Calculated properties

C in-diffusion saddle point at the (110)-oriented Nb surface, C areal density 1.6 nm⁻², path endpoints: lowest-energy sites on the surface and up to 2.15 Å below it by rev-vdW-DF2 → vibrational frequency of C in the fixed host (lower of two modes across the path) 491 cm⁻¹, vibrational frequency of C in the fixed host (higher of two modes across the path) 569 cm⁻¹